DFT (r2SCAN) gives the neutral N vacancy in rhombohedral UZrN2 in No. 166 a change in net magnetic moment per vacancy of 0.84 Bohr magnetons.
HSE06+D3 predicts that triclinic CH5PO3N2 in No. 2 has a magnetization M of 0.00 μ_B/atom.
r2SCAN+rVV10 gives rhombohedral NaSr3NbO6(11-20) surface in No. 167 an electron affinity (semilocal DFT) of 0.01 eV and an IE (semilocal DFT) of 3.89 eV.
DFT (r2SCAN) predicts that cubic VFe14Ge in No. 221 has a shear modulus of elasticity of 76 GPa and a Young's modulus of elasticity of 198 GPa.
DFT (r2SCAN) predicts that triclinic Zr7Ta8VC16 in No. 2 has an atomic volume of 11.8 Å^3/atom.
r2SCAN+rVV10 predicts that NiCd15Sn16As24P8 in P1 has a heat of formation of -0.16 eV/atom.
r2SCAN+rVV10 predicts that cubic Ba2MgTeO6(111) surface in No. 225 has an ionization energy of 4.13 eV.
r2SCAN+rVV10, for its lowest face gives LiBaGe2 in Pnma an E_surf of 0.49 J/m2 and an electron work function of 2.71 eV.
hybrid DFT (HSE06) gives monoclinic lead arsenite (PbAs2O4) in No. 14 a computed direct band gap of 3.93 eV.
the study of doping limits (r2SCAN+rVV10, against HSE06's band edges) predicts that monoclinic CdZn2Te3 in No. 9 has an E_CBM − E_pin for n-type doping of 0.24 eV, a p-type pinning level E_pin − E_VBM of -0.49 eV and a lesser of the p-type doping limit above EV and the n-type doping limit below EC of -0.49 eV.
hybrid DFT (HSE06) gives MgCd2ZnSe4 in I-4 a computed direct band gap of 2.23 eV.
r2SCANh gives tetragonal ordered Mg0.5Cd0.25Zn0.25S in No. 121 a computed band gap Eg of 3.53 eV.